Calculated properties

* shorted capacitor of monoclinic (P21/c) HfO2 (001) between Ti-ended TiN(111) electrodes, 8 cation planes thick, clamped to the polar phase's lattice, twofold axis a along the polar phase's long axis, rock-salt TiN strained to fit the film, abrupt single-domain model, at the narrower of its two interfaces: r2SCAN+rVV10 (remark: not checked against measurements) 2D density of O(film)···Ti(electrode) close contacts 20.4 per nm², length of the shortest contact between oxygen in the film and titanium in the electrode 2.07 Å, ⟨d⟩ of O(film)–Ti(electrode) contacts 2.23 Å, 2D density of Hf(film)···Ti(electrode) close contacts 25.5 per nm², length of the shortest contact between hafnium in the film and titanium in the electrode 2.75 Å, ⟨d⟩ of Hf(film)–Ti(electrode) contacts 3.27 Å
* ferroelectric Pca2_1 Hf0.5Zr0.5O2(001) film sandwiched between Ti-terminated TiN(111) electrodes under short-circuit conditions, 8 cation planes thick, ordered alloy, at -1% biaxial strain, rock-salt TiN strained to fit the film, abrupt single-domain model, polarization counted from cubic fluorite, at the interface that the polarization points toward: r2SCAN+rVV10 (remark: not checked against measurements) 2D density of O(film)···Ti(electrode) close contacts 15.5 per nm², length of the shortest contact between oxygen in the film and titanium in the electrode 1.94 Å, ⟨d⟩ of O(film)–Ti(electrode) contacts 2.13 Å, 2D density of Zr(film)···Ti(electrode) close contacts 15.5 per nm², length of the shortest contact between zirconium in the film and titanium in the electrode 2.80 Å, ⟨d⟩ of Zr(film)–Ti(electrode) contacts 3.37 Å